Calculated properties

ordered Zr0.5Ti0.5O2 (I41/a), hole carriers; HSE06+SOC; Seebeck coefficient at 300 K (doping 1e+18 per cm³) 653 μV/K; Seebeck coefficient at 300 K (doping 1e+19 per cm³) 455 μV/K; Seebeck coefficient at 300 K (doping 1e+20 per cm³) 264 μV/K; Seebeck coefficient at 300 K (doping 1e+21 per cm³) 122 μV/K